Mg2CoRhSb2 (Ibam, no. 72) was studied in DFT-r2SCAN, where its enthalpy of formation equals -0.41 eV per atom. Within DFT-r2SCAN, BaLaMg2Co (P4/mmm, no. 123) is found to have a dNN(La–Co) of 2.50 Å, a dNN(Mg–Co) of 2.69 Å and a dNN(Ba–Mg) of 3.67 Å. Within r2SCAN+rVV10, C7H14O6 (C2, no. 5) is found to have a mean atoms-in-molecules (AIM) basin volume for C of 6.4 Å3, a mean atoms-in-molecules (AIM) basin volume for H of 5.0 Å3 and a mean atoms-in-molecules (AIM) basin volume for O of 14.4 Å3. Na2SrCaCl6 (R3, no. 146) was studied in r2SCAN+rVV10, where its V/N equals 26.9 Å^3/atom.